DFT results

When the reaction OctPO3H2 → C8H18O3P* + H* (by O-H scission; OctPO3H2 = octylphosphonic acid) on a-HfO2 with a surface OH coverage of 6.7 per nm² (2.39 nm² periodic slab, gas held at 10 Pa) is calculated with transition-state theory on optB88-vdW//r2SCAN+rVV10 (remark: r2SCAN+rVV10 missed its lab check on sticking probabilities; a lower path may exist; one patch of a glass that a learned potential made; the product can fall back, so it assumes a further step that takes 1 s; with estimated vibrations), the log10 of the site-normalised net rate (s⁻¹) at 150 °C, parallel reactions not considered is 4.1, the log10 of the site-normalised net rate (s⁻¹) at 250 °C, parallel reactions not considered is 3.6, the log10 of the site-normalised net rate (s⁻¹) at 350 °C, parallel reactions not considered is 2.9 and the log10 of the site-normalised net rate (s⁻¹) at 450 °C, parallel reactions not considered is 0.7.